Calculated properties

At the DFT (PBE) level, a (110) film of CrCo (slab thickness ca. 9 Å, Miller indices {100} in the underlying cubic lattice, W substitution at the outermost Cr positions) shows a density of states within about 0.2 eV of the Fermi level of 1.156 states/eV per atom.
According to DFT (PBEsol), beta-mercury (#139) has a density of states within about 0.2 eV of the Fermi level of 0.244 states/eV per atom and a mean Fermi velocity of 11.63 10⁵ m/s.
At the DFT (PBEsol) level, a (111)-oriented surface of body-centered cubic potassium (7.6 Å slab) (remark: doubtful: the k-mesh, or the interpolation on it, may be too coarse) shows a density of states within about 0.2 eV of the Fermi level of 0.891 states/eV per atom.
At the DFT (PBE) level, a (0001) film of Mn₃Ir (~8 Å thick, outermost Mn replaced by Al) shows a density of states within about 0.2 eV of the Fermi level of 0.965 states/eV per atom.
At the DFT-LDA level, the (100) surface of YVAs4 (Pmn21) (5.3 Å film) shows a density of states within about 0.2 eV of the Fermi level of 0.602 states/eV per atom.
According to DFT (PBE), a (110)-oriented surface of tetragonal Fe₃PtPd₂ (#123) (5.8 Å slab) has a density of states within about 0.2 eV of the Fermi level of 0.953 states/eV per atom, a spin polarisation near the Fermi level of -71.30 % and a largest spin moment on one atom of 3.190 μB.
At the DFT (PBE) level, a (11-20)-oriented surface of rhombohedral Hf₄C₃N (#166) (4.9 Å slab) shows a density of states within about 0.2 eV of the Fermi level of 0.493 states/eV per atom.
At the DFT-LDA level, the (001) surface of LaTiGe2 (Cmcm) (4.1 Å film) shows a density of states within about 0.2 eV of the Fermi level of 1.417 states/eV per atom.
According to DFT (PBEsol), the (11-20) surface of NbCrAlC (P-6m2) (7.4 Å film) (remark: doubtful) has a density of states within about 0.2 eV of the Fermi level of 0.707 states/eV per atom, a spin polarisation near the Fermi level of 2.24 % and a largest spin moment on one atom of 1.565 μB.
According to r2SCAN meta-GGA, monoclinic Sn₂GeSi (#12) (remark: doubtful) has a density of states within about 0.2 eV of the Fermi level of 0.042 states/eV per atom.
At the RPBE+D3 level, the (110) surface of AlCu (P4/mmm) (7.9 Å film) shows a density of states within about 0.2 eV of the Fermi level of 0.468 states/eV per atom.
At the DFT (PBEsol) level, a (100) film of Nb2C (about 11 Å thick, with W for the outermost Nb) shows a density of states within about 0.2 eV of the Fermi level of 0.603 states/eV per atom.
According to DFT (PBEsol), a (110)-oriented surface of cubic NiMg (#221) (10.6 Å slab) has a density of states within about 0.2 eV of the Fermi level of 0.514 states/eV per atom.
According to WC, a (0001)-oriented surface of hexagonal Li₃Ag (#194) (4.6 Å slab) has a density of states within about 0.2 eV of the Fermi level of 0.482 states/eV per atom.
According to DFT (PBEsol), the (010) surface of CaSb2 (P21/m) (10.7 Å film) has a density of states within about 0.2 eV of the Fermi level of 0.612 states/eV per atom.
At the optB88-vdW level, a (100)-oriented surface of orthorhombic VNbO₄ (#44) (6.0 Å slab) shows a density of states within about 0.2 eV of the Fermi level of 0.288 states/eV per atom, a spin polarisation near the Fermi level of 98.68 % and a largest spin moment on one atom of 1.625 μB.
According to rev-vdW-DF2, a (001) film of Cu₂Sb (dicopper antimonide) (~12 Å thick, outermost Sb replaced by As) has a density of states within about 0.2 eV of the Fermi level of 0.444 states/eV per atom.
At the r2SCAN meta-GGA level, a (100)-oriented surface of monoclinic SrCa₅ (#12) (13.0 Å slab) shows a density of states within about 0.2 eV of the Fermi level of 1.391 states/eV per atom.
According to WC+SOC, Pt (Fm-3m) has a density of states within about 0.2 eV of the Fermi level of 1.647 states/eV per atom and a mean Fermi velocity of 3.880 10⁵ m/s.
At the rev-vdW-DF2 level, a (100)-oriented surface of tetragonal Hf₃Ge₂ (#127) (7.1 Å slab) shows a density of states within about 0.2 eV of the Fermi level of 1.108 states/eV per atom.
At the DFT (PBEsol) level, a (110) film of CoNiAl₂ (~8 Å thick, outermost Al replaced by In) shows a density of states within about 0.2 eV of the Fermi level of 0.599 states/eV per atom.
At the DFT (PBE) level, the (10-10) surface of NiPt (R-3m) (3.9 Å film) shows a density of states within about 0.2 eV of the Fermi level of 1.785 states/eV per atom, a spin polarisation near the Fermi level of -60.26 % and a largest spin moment on one atom of 1.001 μB.
At the r2SCAN meta-GGA level, a (001) film of Au (gold) (~10 Å thick, outermost Au replaced by Pt) (remark: doubtful) shows a density of states within about 0.2 eV of the Fermi level of 0.785 states/eV per atom.
According to DFT-LDA, the (11-20) surface of MoSiC2 (P63mc) (4.6 Å film) has a density of states within about 0.2 eV of the Fermi level of 0.315 states/eV per atom.